First-principles data

## Ag2GeO2 (C2/c), +2% uniaxial strain along [001]
PBEsol results
maximum distance from O to its first-shell neighbors: 2.234 Å
average strain perpendicular to the loading direction: -0.340 %